Within rev-vdW-DF2, the band of the Si-N stretch of N bonded to two C and Si (mixed with the symmetric N-C stretch of CH3 bonded to N; motion of the slab's own bonds; one mode per cell) at the reacting site after the step SiMe3(NMe2) → SiMe3* + NMe2* on bare α-quartz SiO2(0001) reconstructed with surface Si-O-Si bridges (1.4 nm² cell) (remark: such values missed their lab check in r2SCAN+rVV10; the product may have lower forms; less sure, as it couples to atoms that were held) is found to have a harmonic wavenumber of 677 cm⁻¹.